Ge3Si2C3 (Fmm2), neutral Ge antisite on the Si site (Ge_Si), 64-atom simulation cell, with respect to the elemental phases by PBEsol -> energy of formation 0.84 eV
natisite-type Na2TiGeO5, Sb-on-Ge substitution (Sb_Ge), site fraction 1/4 by PBEsol -> ΔE_sub 2.89 eV
Zr3N2 (100) (Immm), film thickness 9.8 Å by HISS (remark: doubtful: it includes the strain energy of another functional's geometry) -> E_surf 2.77 J/m^2
WVO4 (P-421m) by HSE06 -> density of states within about 0.4 eV of the Fermi energy 0.311 states/eV per atom
Co3NiAl3 (11-20) (R3m), film thickness 5.3 Å by r2SCAN -> density of states within about 0.2 eV of the Fermi energy 0.574 states/eV per atom, near-E_F spin polarization -39.19 %, largest local magnetic moment (spin contribution) 1.926 μB
ZnIn2TiO6 (R3), neutral In vacancy (V_In) (site 2 of 2), 40-atom supercell by PBEsol -> net magnetic moment of the simulation cell (spin only) 3 μB, largest local magnetic moment (spin contribution) 0.361 μB
SrNiSi2 (10-10) (R-3m), film thickness 4.5 Å by MACE-MPA-0 (machine-learned potential) -> E_surf 1.03 J/m^2
Nb3In (Pm-3n), Pb substituting for In, 1 in 8 by HSE06 (remark: doubtful: it includes the strain energy of another functional's geometry) -> ΔE_sub 0.20 eV
Y8BTe4S3 (R-3m) by LDA -> density of states within about 0.4 eV of the Fermi energy 0.337 states/eV per atom
InAlGa3Sb5 (Cm) by GW (G₀W₀@r²SCAN) (remark: doubtful) -> k (589 nm) 0.477
Mg4Sc3TiRh4Pt4 (P-42m) by MS-B86bl -> calculated E_gap 0.00 eV
MgZr6Bi2 (P31m), neutral Mg self-interstitial (Mg_i), 27-atom simulation cell, with respect to the elemental phases by TM (remark: doubtful: it includes the strain energy of another functional's geometry) -> energy of formation 2.80 eV
InGeGaTe3 (P3m1), Zn-on-Ga substitution (Zn_Ga), site fraction 1/4 by r2SCAN (remark: doubtful) -> ΔE_sub -0.04 eV
Fe2NiB2 (P4/mbm), Li substituting for Ni, 1 in 8 by PBEsol -> ΔE_sub 0.43 eV
HfTiSSe3 (C2/m) by rev-vdW-DF2 -> density of states within about 0.4 eV of the Fermi energy 0.238 states/eV per atom
YScO2 (R-3m), neutral Sc vacancy, 28-atom cell, from the pure elements by r²SCAN+rVV10 -> energy of formation 2.90 eV
Ti2In (11-20) (P63/mmc), film thickness 9.4 Å by LDA -> electron work function 4.56 eV
La5As4S (I4/mmm) by PET-OMat-S (machine-learned potential) -> bulk modulus 67 GPa
TiRh5Zn2 (I4/mmm), neutral Ti antisite on the Zn site (Ti_Zn), 32-atom supercell by r2SCAN -> density of states within about 0.4 eV of the Fermi energy 0.601 states/eV per atom
Mn2Al3Si2 (Cm) by PBEsol -> density of states within about 0.2 eV of the Fermi energy 0.575 states/eV per atom, near-E_F spin polarization -17.02 %, largest local magnetic moment (spin contribution) 0.137 μB
In2Al5P2As5 (Cm), neutral P antisite on the In site (P_In) (next to 4 As), 42-atom supercell by HSE03 -> calculated largest energy gap near the Fermi level 0.790 eV, calculated gap between the highest occupied and lowest unoccupied levels 0.732 eV
Rh5Sn (C2/m) by r2SCAN -> calculated E_gap 0.00 eV
LuBiO3 (Pnma) by HSE06 -> E_f -2.35 eV/atom
Au2InSn, (100) film, film thickness ca. 8 Å, Miller–Bravais indices {11-20} in the hexagonal parent, Ag substitution at the outermost In positions by BEEF-vdW -> electron work function 4.59 eV
Ag4Cd2SiGeS8 (Pm) by PBEsol -> E_f -0.41 eV/atom
RbAg3Se2 (P-3m1), S-on-Se substitution (S_Se), site fraction 1/12 by r2SCAN -> a 5.846 Å, c 6.322 Å, average distance from the dopant site to its 3 nearest neighbors 2.400 Å, change in cell volume per atom -0.606 %
RbSrSb (P4/nmm) by PBEsol -> Hill-averaged shear modulus G_H 7.20 GPa, Young's modulus E in the Hill approximation 18.84 GPa, elastic modulus C11 30.99 GPa, elastic modulus C12 3.64 GPa, elastic modulus C13 12.78 GPa
YNi2Ga, (11-20) film, ~12 Å thick, indexed on the ordered crystal's axes by PBEsol -> electron work function 4.19 eV
ScPt3Ga3 (R-3) by r2SCAN -> density of states within about 0.4 eV of the Fermi energy 0.267 states/eV per atom
Pd3AuZn4 (110) (P4/mmm), film thickness 4.1 Å by PET-OMat-S (machine-learned potential) -> E_surf 1.08 J/m^2
La14YAl (P4/mmm) by r²SCAN+rVV10+SOC -> density of states within about 0.4 eV of the Fermi energy 1.389 states/eV per atom
RhPt2 (I4/mmm) by r2SCAN -> density of states within about 0.4 eV of the Fermi energy 1.519 states/eV per atom